r²SCAN predicts that orthorhombic AlZn$_2$La (Cmcm, orthorhombic) has a colour CIELAB (L*) of 83, a colour CIELAB (a*) of 0.00, a colour CIELAB (b*) of -1 and a colour CIELAB (C*) of 1.

r2SCAN+rVV10 shifted to the HSE06 gap predicts that monoclinic Y$_4$Te$_3$S$_4$ (C2/m, monoclinic) has a refractive index at 589 nm (along b) of 2.83, a refractive index at 589 nm (at 50° from a) of 2.95 and a refractive index at 589 nm (at 37° from c) of 4.20.

r²SCAN predicts that tetragonal Al$_2$ZnS$_4$ (P-42m, tetragonal) has a mean electron effective mass of 0.50 electron masses.

r²SCAN predicts that rhombohedral PtRh$_2$La (R-3m, rhombohedral) has a theoretical band gap with spin-orbit coupling of 0.00 eV.

r²SCAN predicts that BaCaAu2 (P4/mmm) has a reflectance (450 nm) of 32 %, a reflectance (550 nm) of 28 %, a reflectance (633 nm) of 49 % and a reflectance (650 nm) of 52 %.

r²SCAN predicts that trigonal InScCu$_2$O$_4$ (P-3m1, trigonal) has a mean Bader charge (Cu) of 0.58 e, a mean Bader charge (Sc) of 2.10 e, a mean Bader charge (In) of 1.96 e and a mean Bader charge (O) of -1.30 e.

r²SCAN predicts that rhombohedral ZnPt$_2$RhSc$_4$ (R-3m, rhombohedral) has a wavelength (dip in reflectance) of 430 nm and a reflectance (dip in reflectance) of 26 %.

r²SCAN predicts that orthorhombic Al$_3$Cu$_5$ (Cmmm, orthorhombic) has a shear modulus of 52.7 GPa, a Young's modulus of 141 GPa, a Poisson ratio of 0.34, a density of 6.64 g/cm³, a hydrostatic bulk modulus of 144 GPa and a universal anisotropy index of 8.7.